Within DFT-r2SCAN, CaY2Ag2O5 (space group C2/m) is found to have an average volume per atom of 16.0 A^3/atom.